DFT results

| Crystal | Case | Theory | Remark | Result |
|---|---|---|---|---|
| (22-41) twin boundary of MoP with the WC structure | - | PBEsol + Landauer transport | the same calculation in r2SCAN missed its lab check on pure metals' clean boundaries | ASR (area-specific resistance) 3.29 fΩ m²; mean reflection coefficient for electrons 67.6 %; Landauer–Büttiker conductance per unit area 0.2052 ×10¹⁵ S/m² |
| W-for-Ti substitution in amorphous Ti38B25N37 | mean over sites | RPBE on r²SCAN geometries | not checked against measurements; a learned potential made the glass | substitution energy relative to bulk W and bulk Ti 2.33 eV |
| AlCl adlayer on the Al-terminated RuAl (100) facet | 1.07 nm² cell | RPBE//rev-vdW-DF2 | not checked against measurements; lies above a mixture of thinner and denser layers in rev-vdW-DF2 | average chemisorption or physisorption energy per adsorbate at 1.9 per nm², negative if bound -1.56 eV |
| the gas-phase dissociation TaMeCl → TaCl + CH3 | - | PBE0-D3(BJ)//ωB97X-D3(BJ) | not checked against measurements; includes a large, rough spin-orbit shift; a ground state's spin is unsure | bond cleavage energy at 0 K 3.20 eV |